LaTe2 (space group P4/nmm) was studied in DFT (r2SCAN), where its theoretical density equals 6.74 g/cc, its decomposition energy ΔE_d (compound minus competing phases) equals 5 meV atom⁻¹, its cohesive energy per atom equals 4.44 eV/atom and its density of states at the Fermi level equals 0.19 per eV per atom. As measured, it has a density of 6.82 g/cm³ (Fe2As structure).